hexagonal UHg2 (space group P6/mmm), +2.4% biaxial strain in the (0001) plane by GGA-PBEsol => electronic density of states near the Fermi level (within about 0.2 eV) 1.399 states/eV per atom, average Fermi velocity 2.031 10⁵ m/s, spin polarization ratio near the Fermi energy 61.31 %, maximum local spin moment 2.614 μB, strain energy per atom 14.03 meV atom⁻¹, half-trace of the in-plane stress tensor (compression negative) 4.136 GPa
trigonal NbPt3Se6Te2 (space group P3m1) by rev-vdW-DF2 => ΔH_f -0.44 eV per atom
rhombohedral ordered Si0.375Ge0.625 (space group R3m), +3% biaxial strain in the (0001) plane, other dimensions held by Tersoff (force field) => strain energy per atom 24.10 meV atom⁻¹, half-trace of the in-plane stress tensor (compression negative) 5.581 GPa
triclinic C3H5NSe2 (space group P-1) by LDA => reciprocal of the direction-averaged inverse hole effective mass 1.438 m_e
orthorhombic Pb3SnSe3Te (space group Amm2) by r²SCAN => ΔH_f -0.56 eV per atom
Mg6SSe4Te (space group P3m1) by GGA-PBEsol => theoretical band gap E_g 1.53 eV
tetragonal MgCuZn2O4 (space group I-42m), at 4 GPa by BEEF-vdW => electronic density of states near the Fermi level (within about 0.2 eV) 0.657 states/eV per atom, spin polarization ratio near the Fermi energy -98.21 %, maximum local spin moment 0.556 μB
SbSeBr (space group P63mc) by r2SCAN+D3(BJ) => ΔH_f -0.55 eV per atom